Simulation summary

[r2SCAN+rVV10] cotunnite-type PbBr2 (space group Pnma): crystallographic density Dx = 6.62 g/cm³, energy relative to competing phases = -388 meV atom⁻¹, cohesive energy per atom = 3.07 eV per atom [lab value: density 6.66 g/cm³ (298 K), cohesive energy 2.4 eV per atom]
[DFT (r2SCAN)] ZnSe2C2N2 (space group P212121, #19): crystallographic density Dx = 2.84 g/cm³, cohesive energy per atom = 4.34 eV per atom
[r2SCAN+rVV10] ZnZrHf2N (space group Cmcm, #63): crystallographic density Dx = 10.69 g/cm³, energy relative to competing phases = 4 meV atom⁻¹, cohesive energy per atom = 6.19 eV per atom, total DOS at the Fermi energy = 0.68 per eV per atom
[r2SCAN+rVV10] SnRbBrF2 (space group P21/m, #11): crystallographic density Dx = 4.11 g/cm³, energy relative to competing phases = 40 meV atom⁻¹, cohesive energy per atom = 3.74 eV per atom
[DFT (r2SCAN)] LuCsO2 (space group P63/mmc, #194): crystallographic density Dx = 7.99 g/cm³, energy relative to competing phases = 5 meV atom⁻¹, cohesive energy per atom = 5.54 eV per atom [lab value: LuCsO2 (phase not stated): density 7.8 g/cm³]
[r2SCAN+rVV10] NaGeAs (space group R3m): crystallographic density Dx = 4.08 g/cm³, energy relative to competing phases = -1 meV atom⁻¹, cohesive energy per atom = 3.11 eV per atom
[DFT (r2SCAN)] Ag3Pd2Lu4La2 (space group I4/mmm, #139): crystallographic density Dx = 9.69 g/cm³, cohesive energy per atom = 4.30 eV per atom, total DOS at the Fermi energy = 0.831 per eV per atom
[DFT (r2SCAN)] Al4Sb2O9 (space group P-3): crystallographic density Dx = 4.32 g/cm³, energy relative to competing phases = 18 meV atom⁻¹, cohesive energy per atom = 5.67 eV per atom
[r2SCAN+rVV10] SnCsIBr2 (space group P4/mbm, #127): crystallographic density Dx = 4.47 g/cm³, energy relative to competing phases = 7 meV atom⁻¹, cohesive energy per atom = 2.99 eV per atom
[DFT (r2SCAN)] NaKB2O4 (space group C2, #5): crystallographic density Dx = 2.44 g/cm³, cohesive energy per atom = 5.64 eV per atom
[r2SCAN+rVV10] BaSbS2F (space group Pc): crystallographic density Dx = 4.44 g/cm³, energy relative to competing phases = 17 meV atom⁻¹, cohesive energy per atom = 4.40 eV per atom
[DFT (r2SCAN)] LiSrBi (space group P63/mmc): crystallographic density Dx = 5.67 g/cm³, energy relative to competing phases = 9 meV atom⁻¹, cohesive energy per atom = 2.88 eV per atom
[r2SCAN+rVV10] VLi2O2N (space group Cmc21, #36): crystallographic density Dx = 2.90 g/cm³, cohesive energy per atom = 5.16 eV per atom
[r2SCAN+rVV10] 2H-WSe2: crystallographic density Dx = 9.15 g/cm³, energy relative to competing phases = -614 meV atom⁻¹, cohesive energy per atom = 5.21 eV per atom [lab value: density 9.2 g/cm³, cohesive energy 5.13 eV per atom (heats of formation)]
[DFT (r2SCAN)] PtSrSi (space group P213, #198): crystallographic density Dx = 7.48 g/cm³, energy relative to competing phases = -153 meV atom⁻¹, cohesive energy per atom = 5.14 eV per atom, total DOS at the Fermi energy = 0.17 per eV per atom
[r2SCAN+rVV10] WCu2Se4 (space group P-42m, #111): crystallographic density Dx = 6.22 g/cm³, cohesive energy per atom = 4.28 eV per atom
[r2SCAN+rVV10] TaSeS (space group P3m1, #156): crystallographic density Dx = 7.79 g/cm³, energy relative to competing phases = 29 meV atom⁻¹, cohesive energy per atom = 5.75 eV per atom, total DOS at the Fermi energy = 0.52 per eV per atom
[DFT (r2SCAN)] Ba3YSb2O9 (space group Immm): crystallographic density Dx = 6.52 g/cm³, cohesive energy per atom = 5.43 eV per atom
[DFT (r2SCAN)] ThRhSi3 (space group I4mm): crystallographic density Dx = 7.93 g/cm³, energy relative to competing phases = -11 meV atom⁻¹, cohesive energy per atom = 5.90 eV per atom, total DOS at the Fermi energy = 0.31 per eV per atom
[r2SCAN+rVV10] GaInS3 (space group R3m, #160): crystallographic density Dx = 4.25 g/cm³, energy relative to competing phases = 21 meV atom⁻¹, cohesive energy per atom = 3.76 eV per atom
[DFT (r2SCAN)] Bi2LuS4Cl (space group C2/m, #12): crystallographic density Dx = 6.43 g/cm³, energy relative to competing phases = 35 meV atom⁻¹, cohesive energy per atom = 3.90 eV per atom
[r2SCAN+rVV10] PtCaH6 (space group F-43m, #216): crystallographic density Dx = 4.57 g/cm³, energy relative to competing phases = -18 meV atom⁻¹, cohesive energy per atom = 3.26 eV per atom
[r2SCAN+rVV10] NaHSe (space group P21/m, #11): crystallographic density Dx = 3.03 g/cm³, energy relative to competing phases = -46 meV atom⁻¹, cohesive energy per atom = 2.76 eV per atom
[r2SCAN+U] LiCo2O4 (space group Imma): crystallographic density Dx = 4.95 g/cm³, energy relative to competing phases = 9 meV atom⁻¹